DFT results

amorphous HfO2 surface at a coverage of 6.7 OH per nm², I atom (in I3Si; bonded to Si; one of 3 alike) of reacted SiI4 (split into I3Si (on O) and I (on Hf)), surface coverage 0.84 nm⁻² / r²SCAN ΔSCF on r²SCAN+rVV10 geometries (remark: its lab check passed, but had no case like this; one small patch, and a learned potential made the glass; other products may be lower) / E_B(I 3d5/2) (adsorbate-free surface E_vac = 0, calibrated to one experimental line) 624.78 eV
bare Rh(111), I atom (in I3Ti; bonded to Ti, and to Rh of the surface) of reacted TiI4 (split into I3Ti (on Rh) and I (on Rh)), coverage 1.01 per nm² / PBEsol ΔSCF on r²SCAN+rVV10 geometries (remark: its lab check passed, but had no case like this; other products may be lower) / I 3d5/2 core-level binding energy relative to E_F (calibrated against one experimental peak) 619.52 eV
bare, unpassivated (101) surface of the anatase polymorph of TiO2, I atom (bonded to Hf, and to Ti of the surface; one of 3 alike) of intact adsorbed HfI4, surface coverage 0.86 nm⁻² / PBEsol ΔSCF on r²SCAN+rVV10 geometries (remark: its lab check passed, but had no case like this) / E_B(I 3d5/2) (adsorbate-free surface E_vac = 0, calibrated to one experimental line) 624.48 eV
uncovered (111) face of copper, I atom (bonded to 3 Cu of the surface; one of 3 alike) of reacted InI3 (split into In (on Cu) and 3 × I (on Cu)), surface coverage 1.14 nm⁻² / PBEsol ΔSCF on r²SCAN+rVV10 geometries (remark: its lab check passed, but had no case like this; other products may be lower) / I 3d5/2 core-level binding energy relative to E_F (calibrated against one experimental peak) 619.48 eV
hydroxylated α-cristobalite SiO2(101) (single silanols, 4.9 OH/nm²), I atom (in H2IO3Si; bonded to Si; accepting an H bond from O) of the adsorbed product of the step O-SiH2I* + O3 → O-SiHI(OOOH)* (earlier: SiH2I2 binds at O-H and loses I as HI), surface coverage 0.61 nm⁻² / r²SCAN ΔSCF on r²SCAN+rVV10 geometries (remark: its lab check passed, but had no case like this; the product may have lower forms) / E_B(I 3d5/2) (adsorbate-free surface E_vac = 0, calibrated to one experimental line) 626.51 eV
bare (001) surface of C54-TiSi2, I atom (bonded to Ti of the surface; one of 4 alike) of reacted SiI4 (split into Si (on Si and Ti) and 4 × I (on Ti)), surface coverage 0.64 nm⁻² / RPBE ΔSCF on r²SCAN+rVV10 geometries (remark: its lab check passed, but had no case like this; the thin slab distorts; the surface is metastable, as it has a lower form; other products may be lower) / I 3d5/2 core-level binding energy relative to E_F (calibrated against one experimental peak) 618.83 eV